DFT results

Calculations on the neutral V_Ga defect (next to 3 As and 1 P) in Ga3AlPAs3 (#156) (cell size N_atoms = 32) with DFT (LDA) (remark: doubtful) yield a M_tot per cell of 0.000 Bohr magnetons and a maximum spin magnetic moment on a single atom of 0.000 Bohr magnetons.

With r2SCAN+D3(BJ), we obtain for the neutral H_i defect in NaBe4As3 (#123) (cell size N_atoms = 64) a M_tot per cell of 1 Bohr magnetons.

Calculations on the neutral V_In defect (site 1 of 2) in ScIn3Al4N8 (#5) (cell size N_atoms = 32) with r2SCAN+D3(BJ)-ATM (remark: doubtful: the cell, or its vacuum, may be too small for this result) yield a M_tot per cell of 1 Bohr magnetons and a maximum spin magnetic moment on a single atom of 0.640 Bohr magnetons.

Calculations on the Te_I defect in Li3BrI2 (#44) (1 out of 18) with DFT-r2SCAN yield a M_tot per cell of 1 Bohr magnetons and a maximum spin magnetic moment on a single atom of 0.487 Bohr magnetons.

With AM05, we obtain for the neutral V_Fe defect in langasite Ba3Fe3Si2TaO14 (cell size N_atoms = 46) (remark: not the ground state) a M_tot per cell of 22 Bohr magnetons and a maximum spin magnetic moment on a single atom of 3.973 Bohr magnetons.

With DFT-r2SCAN, we obtain for V substituting for Cd in CdCN2 (R-3m) (12.5% V) a M_tot per cell of 3 Bohr magnetons and a maximum spin magnetic moment on a single atom of 2.425 Bohr magnetons.

With r2SCAN+D3(BJ), we obtain for the Sn_Ta defect in M-YTaO4 (1 out of 4) a M_tot per cell of 1 Bohr magnetons and a maximum spin magnetic moment on a single atom of 0.272 Bohr magnetons.

With r2SCAN+rVV10, we obtain for the Ti_Sc defect (next to 6 C) in ScAl2CNO (#166) (1 out of 6) (remark: doubtful) a M_tot per cell of 0.361 Bohr magnetons and a maximum spin magnetic moment on a single atom of 0.145 Bohr magnetons.

Calculations on a neutral Cl interstitial in RbLiTeCl6 (P312) (27-atom cell) with DFT-r2SCAN yield a M_tot per cell of 1 Bohr magnetons.

Calculations on the F_O defect in Na2LaO6I (#148) (1 out of 18) with DFT-PBEsol yield a M_tot per cell of 1 Bohr magnetons and a maximum spin magnetic moment on a single atom of 0.157 Bohr magnetons.

Calculations on Y substituting for Sr in SrV2O5 (P21/m) (1 in 4) with DFT-HSE06 (remark: doubtful) yield a M_tot per cell of 0.000 Bohr magnetons and a maximum spin magnetic moment on a single atom of 1.246 Bohr magnetons.

With DFT-r2SCAN, we obtain for the Hg_Ag defect in AgMnBr3 (#12) (doped with 16.7% mercury) a M_tot per cell of 29 Bohr magnetons and a maximum spin magnetic moment on a single atom of 4.488 Bohr magnetons.

Calculations on the In_Al defect (site 2 of 4) in NiCu5Al4 (#156) (doped with 25% indium) with DFT-r2SCAN (remark: doubtful) yield a M_tot per cell of 0.495 Bohr magnetons and a maximum spin magnetic moment on a single atom of 0.524 Bohr magnetons.

Calculations on the Sn_In defect (site 1 of 2) in In2Al4P5As (#156) (doped with 12.5% tin) with DFT (LDA) (remark: doubtful: the moment doesn't fit the electron count, so bands are partly filled on this k-mesh) yield a M_tot per cell of 0.628 Bohr magnetons and a maximum spin magnetic moment on a single atom of 0.058 Bohr magnetons.

Calculations on the neutral V_Hf defect (site 3 of 5) in Hf5ZrN4O6 (#8) (cell size N_atoms = 32) with DFT-r2SCAN yield a M_tot per cell of 4 Bohr magnetons.

With DFT-PBEsol, we obtain for the In_Cd defect (site 1 of 3) in Mg3Cd3Se2Te4 (#156) (1 out of 9) (remark: doubtful) a M_tot per cell of 0.074 Bohr magnetons and a maximum spin magnetic moment on a single atom of 0.018 Bohr magnetons.

Calculations on a neutral Ni vacancy (next to 4 Co, 4 Mn and 4 Ni) in Mn2Co3Ni3 (P4mm) (32-atom cell) with DFT-HSE06 yield a M_tot per cell of 62.15 Bohr magnetons and a maximum spin magnetic moment on a single atom of 3.934 Bohr magnetons.

With r2SCAN+D3(BJ)-ATM, we obtain for a neutral Zn vacancy (site 6 of 7) in Zn7S2Te5 (R3m) (42-atom cell) (remark: doubtful) a M_tot per cell of 0.428 Bohr magnetons and a maximum spin magnetic moment on a single atom of 0.073 Bohr magnetons.

Calculations on Be8PO7 (#9) (pair in the middle configuration) with TPSS yield a M_tot per cell of 2 Bohr magnetons and a maximum spin magnetic moment on a single atom of 0.339 Bohr magnetons.

With BEEF-vdW, we obtain for In substituting for Cd (site 1 of 2) in MgCd3Te4 (I-42m) (1 in 12) (remark: doubtful: the moment doesn't fit the electron count, so bands are partly filled on this k-mesh) a M_tot per cell of 0.500 Bohr magnetons and a maximum spin magnetic moment on a single atom of 0.111 Bohr magnetons.

Calculations on the N_O defect (site 1 of 6) in KNaNb2O6 (#6) (1 out of 24) with TASK yield a M_tot per cell of 0.996 Bohr magnetons and a maximum spin magnetic moment on a single atom of 0.607 Bohr magnetons.

With DFT-PBEsol, we obtain for the neutral H_i defect in RbPbSbCl6 (#149) (cell size N_atoms = 27) a M_tot per cell of 1 Bohr magnetons and a maximum spin magnetic moment on a single atom of 0.283 Bohr magnetons.

Calculations on a vanadium dopant on a zirconium site (next to 6 S) in Zr3S4Se2 (#164) (doped with 16.7% vanadium) with r2SCAN+D3(BJ) yield a M_tot per cell of 1 Bohr magnetons and a maximum spin magnetic moment on a single atom of 1.531 Bohr magnetons.

Calculations on the neutral V_Cu defect in CoNi2CuAl4 (#99) (cell size N_atoms = 32) with DFT-PBEsol (remark: doubtful) yield a M_tot per cell of 1.738 Bohr magnetons.